Computed values

gaseous ScHCl2⁻, doublet, anion of: dichlorohydridoscandium / ωB97X-D3(BJ) / Sc-H distance 1.917 Å / Sc-Cl distance (center to ligand) 2.411 Å / Cl-Sc-Cl angle 123 degrees / Cl-Sc-H angle 119 degrees
gaseous ScH⁺, doublet, cation of: scandium monohydride / ωB97X-D3(BJ) / Sc-H distance 1.779 Å
gas-phase ligand exchange Sc(N(CH3)2)3 + AlH3 → ScH(N(CH3)2)2 + AlH2(N(CH3)2) / ωB97X-D3(BJ) / Sc-H distance (new bond in the first product) 1.87 Å / Sc-H Mayer bond order (new bond in the first product) 0.95 / Hirshfeld charge on the Sc in the first product 0.64 e / Al-N distance (new bond in the second product) 1.77 Å / Al-N Mayer bond order (new bond in the second product) 1.20 / Hirshfeld charge on the Al in the second product 0.49 e
gaseous ScH2, name: scandium dihydride / ωB97X-D3(BJ) / Sc-H distance (center to ligand) 1.837 Å / H-Sc-H angle 125 degrees